{"compound": "Li2CaSnS4", "space_group": "I-42m", "method": "DFT-r2SCAN", "heat of formation [eV atom⁻¹]": -1.37}
{"compound": "Na2Sr(AsO4)F", "space_group": "I4/mcm", "method": "DFT-r2SCAN", "heat of formation [eV atom⁻¹]": -2.40}